First-principles data

CCSD(T)//ωB97X-D3(BJ) gives the gas-phase dissociation IrMeF2 → IrF2 + CH3 (remark: not checked against measurements) a 0 K bond dissociation energy of 2.54 eV.

HSE06 hybrid DFT gives tetragonal (P42/nmc) Hf0.5Zr0.5O2 with Sc on 6.25% of the cation sites and F on 3.12% of the anion sites (stress-free, one quasi-random Hf15Zr15Sc2O62F2 cell) (remark: not checked against measurements; the cell is held, and may deform if free) an ε∞ (mean) of 4.51.